Simulation summary

Task: estimate the PBEsol result for a neutral S-on-Pd antisite (6-fold site) in Pd3S4 [Fd-3m] (56-atom cell).
Answer: electronic DOS in a window of about ±0.4 eV centered on the Fermi energy 0.457 states/eV per atom

Task: estimate the HSEsol result for Si replacing Al (site 2 of 3) in orthorhombic MnAl6 (doped with 2.78% silicon).
Answer: electronic DOS in a window of about ±0.4 eV centered on the Fermi energy 0.219 states/eV per atom

Q: What does HSE06 give for the neutral Rh self-interstitial in Ba2Rh [P-3m1] (supercell of 36 atoms) (remark: doubtful: the cells may differ in a second way, such as a distortion that only some of them made, so their differences needn't come from the stated change)?
A: The electronic DOS in a window of about ±0.4 eV centered on the Fermi energy is 0.539 states/eV per atom.

Task: estimate the HSE06 result for Ga replacing Ge in ordered RuGe0.25Si0.75 [P4/mmm] (substitution level 1/4).
Answer: electronic DOS in a window of about ±0.4 eV centered on the Fermi energy 0.124 states/eV per atom

Q: What does vdW-DF give for ZrTiSe4 [P2/m]?
A: The electronic DOS in a window of about ±0.4 eV centered on the Fermi energy is 0.256 states/eV per atom.

Q: What does r2SCAN+rVV10 give for P replacing N (site 1 of 3) in Al5BN3As3 [P3m1] (substitution level 1/12)?
A: The electronic DOS in a window of about ±0.4 eV centered on the Fermi energy is 0.076 states/eV per atom.

Q: What does HSE06 give for a neutral vacancy on the As sublattice in Mg4Rh7As6 [Im-3m] (supercell of 34 atoms)?
A: The electronic DOS in a window of about ±0.4 eV centered on the Fermi energy is 0.259 states/eV per atom.

Q: What does r2SCAN+SOC give for Ti replacing Ta in Ta4CuGa [P4/mcc] (substitution level 1/16)?
A: The electronic DOS in a window of about ±0.4 eV centered on the Fermi energy is 0.698 states/eV per atom.

Task: estimate the r2SCAN result for Se replacing S (site 2 of 3) in Ag2GeSbS4 [Pmn21] (substitution level 1/16) (remark: doubtful: the cells may differ in a second way, such as a distortion that only some of them made, so their differences needn't come from the stated change).
Answer: electronic DOS in a window of about ±0.4 eV centered on the Fermi energy 0.122 states/eV per atom

Q: What does HISS give for Zr3Ga5 [Cmcm]?
A: The electronic DOS in a window of about ±0.4 eV centered on the Fermi energy is 0.300 states/eV per atom.

Task: estimate the AM05 result for Cr replacing Mo in Nb2MoSi2 [P4/mbm] (substitution level 1/6).
Answer: electronic DOS in a window of about ±0.4 eV centered on the Fermi energy 0.661 states/eV per atom, spin polarization near the Fermi level 1.91 % and maximum site-projected spin moment 1.836 μ_B

Task: estimate the HSE06 result for Co replacing Ti in r-TiAl2 (substitution level 1/8).
Answer: electronic DOS in a window of about ±0.4 eV centered on the Fermi energy 0.308 states/eV per atom, spin polarization near the Fermi level 2.19 %, net spin magnetic moment per cell 1.438 μ_B and maximum site-projected spin moment 1.716 μ_B

Q: What does r2SCAN-L give for Na substituting for Al (site 2 of 2) in D022 NbAl3 [I4/mmm] (2.08% Na)?
A: The electronic DOS in a window of about ±0.4 eV centered on the Fermi energy is 0.238 states/eV per atom.

Task: estimate the optB88-vdW result for MoPd8 [I4/mmm].
Answer: electronic DOS in a window of about ±0.4 eV centered on the Fermi energy 0.978 states/eV per atom

Task: estimate the LDA result for MgScNi [P4/mmm].
Answer: electronic DOS in a window of about ±0.4 eV centered on the Fermi energy 0.659 states/eV per atom

Task: estimate the r2SCAN+D3(BJ)-ATM+SOC result for In substituting for Zr (site 1 of 2) in HfZrSe2Te2 [P3m1] (1 in 6).
Answer: electronic DOS in a window of about ±0.4 eV centered on the Fermi energy 0.202 states/eV per atom

Task: estimate the r2SCAN+rVV10 result for Pt2S2SeTe [P3m1].
Answer: electronic DOS in a window of about ±0.4 eV centered on the Fermi energy 0.211 states/eV per atom

Q: What does HISS give for Pt3Pd3GeSi2 [P3]?
A: The electronic DOS in a window of about ±0.4 eV centered on the Fermi energy is 0.144 states/eV per atom.

Q: What does r2SCAN+SOC give for N replacing O in K2NbRuO6 [Fm-3m] (substitution level 1/24)?
A: The electronic DOS in a window of about ±0.4 eV centered on the Fermi energy is 0.420 states/eV per atom.

Task: estimate the rMS-RPBEl result for Ca6AuAg [I4/mmm].
Answer: electronic DOS in a window of about ±0.4 eV centered on the Fermi energy 0.843 states/eV per atom

Q: What does r2SCAN give for TiCr6P4 [P-6m2]?
A: The electronic DOS in a window of about ±0.4 eV centered on the Fermi energy is 0.969 states/eV per atom, the elastic constant C11 is 292.6 GPa, the elastic constant C12 is 293.8 GPa, the elastic constant C13 is 171.6 GPa, the elastic constant C33 is 290.7 GPa and the elastic constant C44 is 104.9 GPa.

Task: estimate the r2SCAN result for a neutral Pd vacancy in CoPdO3 [R-3] (40-atom cell).
Answer: electronic DOS in a window of about ±0.4 eV centered on the Fermi energy 0.517 states/eV per atom

Q: What does PBEsol give for ordered Zr0.625Ti0.375N [P4/mmm]?
A: The electronic DOS in a window of about ±0.4 eV centered on the Fermi energy is 0.372 states/eV per atom.

Q: What does r2SCAN-L give for Pb replacing Bi in Ba2Au7Bi [P-4m2] (substitution level 1/4)?
A: The electronic DOS in a window of about ±0.4 eV centered on the Fermi energy is 0.342 states/eV per atom.